First-principles data

Task: estimate the r2SCAN result for F hopping between interstitial positions in nickel disilicide (space group Fm-3m) (at the highest saddle for diffusion in three dimensions, F next to 2 Si and 1 Ni) (remark: rough, from a coarse k-mesh).
Answer: relaxation volume 13.1 Å³